Computed values

1. Al2VTi [I4/mmm, No. 139]: GGA-PBEsol density ρ 4.29 g cm⁻³, signed distance to the hull of all other phases (positive above) 30 meV/atom, Fermi-level density of states 0.73 per eV per atom
2. In2Mg5 [Ibam, No. 72]: r2SCAN+rVV10 density ρ 3.67 g cm⁻³, signed distance to the hull of all other phases (positive above) 2 meV/atom, cohesive energy per atom 2.17 eV atom⁻¹, Fermi-level density of states 0.35 per eV per atom
3. Cu4Ni15Fe [P21/m, No. 11]: r²SCAN density ρ 9.19 g cm⁻³, signed distance to the hull of all other phases (positive above) 44 meV/atom, cohesive energy per atom 4.49 eV atom⁻¹, Fermi-level density of states 0.95 per eV per atom
4. Cd30SiSe32 [P-43m]: r2SCAN+rVV10 density ρ 5.54 g cm⁻³, signed distance to the hull of all other phases (positive above) 34 meV/atom, cohesive energy per atom 2.77 eV atom⁻¹
5. TiZrHfN3 [P3112, No. 151]: r²SCAN density ρ 8.91 g cm⁻³, signed distance to the hull of all other phases (positive above) 70 meV/atom, cohesive energy per atom 7.07 eV atom⁻¹, Fermi-level density of states 0.30 per eV per atom
6. CdMgCaTe3 [Cc, No. 9]: r2SCAN+rVV10 density ρ 4.19 g cm⁻³, signed distance to the hull of all other phases (positive above) 119 meV/atom, cohesive energy per atom 3.18 eV atom⁻¹
7. Fe3CaC [Pm-3m, No. 221]: r²SCAN density ρ 5.44 g cm⁻³, signed distance to the hull of all other phases (positive above) 464 meV/atom, cohesive energy per atom 4.37 eV atom⁻¹, Fermi-level density of states 0.46 per eV per atom
8. NaLa3SiS3 [I4132]: r²SCAN density ρ 4.31 g cm⁻³, signed distance to the hull of all other phases (positive above) 43 meV/atom, cohesive energy per atom 5.16 eV atom⁻¹
9. Rb4SeS3 [P31m]: r2SCAN+rVV10 density ρ 3.08 g cm⁻³, signed distance to the hull of all other phases (positive above) 9 meV/atom, cohesive energy per atom 3.01 eV atom⁻¹
10. LiInO2 [Pnma]: r2SCAN+rVV10 density ρ 5.84 g cm⁻³, signed distance to the hull of all other phases (positive above) -48 meV/atom, cohesive energy per atom 4.49 eV atom⁻¹
11. Mo6Cs2Se3S3 [P-3, No. 147]: r2SCAN+rVV10 density ρ 5.72 g cm⁻³, signed distance to the hull of all other phases (positive above) 3 meV/atom, cohesive energy per atom 4.83 eV atom⁻¹
12. NaPa3O8 [R-3m]: r2SCAN+rVV10 density ρ 8.68 g cm⁻³, cohesive energy per atom 7.36 eV atom⁻¹
13. Cd4Mg12Se15 [I-43m, No. 217]: r²SCAN density ρ 3.94 g cm⁻³, signed distance to the hull of all other phases (positive above) 46 meV/atom, cohesive energy per atom 3.27 eV atom⁻¹
14. RbNa9Pt14Cu5Au [C2/m]: GGA-PBEsol density ρ 11.44 g cm⁻³, signed distance to the hull of all other phases (positive above) 44 meV/atom, Fermi-level density of states 0.41 per eV per atom
15. V3Te [Pm-3n]: r²SCAN density ρ 8.00 g cm⁻³, signed distance to the hull of all other phases (positive above) 130 meV/atom, cohesive energy per atom 4.26 eV atom⁻¹, Fermi-level density of states 0.61 per eV per atom
16. CaZnPbAs2 [R3m]: rev-vdW-DF2 density ρ 5.93 g cm⁻³, signed distance to the hull of all other phases (positive above) 53 meV/atom
17. SnPt2Sb [P21/m, No. 11]: r²SCAN density ρ 13.22 g cm⁻³, signed distance to the hull of all other phases (positive above) 130 meV/atom, cohesive energy per atom 4.69 eV atom⁻¹, Fermi-level density of states 0.32 per eV per atom
18. Sb4Se3S3 [P21/m]: r2SCAN+rVV10 density ρ 5.16 g cm⁻³, signed distance to the hull of all other phases (positive above) 1 meV/atom, cohesive energy per atom 3.15 eV atom⁻¹
19. BiTa4 [I4/mmm, No. 139]: r2SCAN+rVV10 density ρ 14.76 g cm⁻³, cohesive energy per atom 7.15 eV atom⁻¹, Fermi-level density of states 0.779 per eV per atom
20. Cr5B4 [P42/mmc]: GGA-PBEsol density ρ 6.58 g cm⁻³, signed distance to the hull of all other phases (positive above) 41 meV/atom, Fermi-level density of states 0.61 per eV per atom
21. EuBO3 [P21/m, No. 11]: r²SCAN density ρ 5.96 g cm⁻³, signed distance to the hull of all other phases (positive above) 51 meV/atom, cohesive energy per atom 6.35 eV atom⁻¹
22. CdIn39Bi39O [Pm]: r2SCAN+rVV10 density ρ 8.76 g cm⁻³, signed distance to the hull of all other phases (positive above) 38 meV/atom, cohesive energy per atom 2.62 eV atom⁻¹, Fermi-level density of states 0.26 per eV per atom
23. SmBO3 [C2/c]: HSE density ρ 5.44 g cm⁻³, signed distance to the hull of all other phases (positive above) 33 meV/atom
24. Al2LaN3 [Cmc21, No. 36]: r²SCAN density ρ 4.93 g cm⁻³, signed distance to the hull of all other phases (positive above) 44 meV/atom, cohesive energy per atom 5.81 eV atom⁻¹
25. La2BC [C2/m]: r²SCAN density ρ 5.15 g cm⁻³, signed distance to the hull of all other phases (positive above) 6 meV/atom, cohesive energy per atom 5.82 eV atom⁻¹, Fermi-level density of states 0.63 per eV per atom
26. Zn2As2O7 [Fdd2, No. 43]: r²SCAN density ρ 4.85 g cm⁻³, signed distance to the hull of all other phases (positive above) 3 meV/atom, cohesive energy per atom 4.08 eV atom⁻¹
27. MgLi2Se2 [P42/nmc, No. 137]: r2SCAN+rVV10 density ρ 3.10 g cm⁻³, signed distance to the hull of all other phases (positive above) 58 meV/atom, cohesive energy per atom 3.48 eV atom⁻¹
28. Zr2Cu3LiO6 [C2/m, No. 12]: r²SCAN density ρ 5.07 g cm⁻³, signed distance to the hull of all other phases (positive above) 61 meV/atom, cohesive energy per atom 5.75 eV atom⁻¹
29. W3TeS5 [Pnma, No. 62]: r²SCAN density ρ 7.44 g cm⁻³, signed distance to the hull of all other phases (positive above) 15 meV/atom, cohesive energy per atom 5.30 eV atom⁻¹
30. wurtz-stannite CdLi2GeS4: r2SCAN+rVV10 density ρ 3.24 g cm⁻³, signed distance to the hull of all other phases (positive above) -11 meV/atom, cohesive energy per atom 3.61 eV atom⁻¹
31. Hf20Zn19N40 [Cm, No. 8]: r²SCAN density ρ 9.26 g cm⁻³, signed distance to the hull of all other phases (positive above) 47 meV/atom, cohesive energy per atom 5.53 eV atom⁻¹, Fermi-level density of states 0.22 per eV per atom
32. AlAuMg [F-43m, No. 216]: r²SCAN density ρ 6.95 g cm⁻³, cohesive energy per atom 3.36 eV atom⁻¹, Fermi-level density of states 0.384 per eV per atom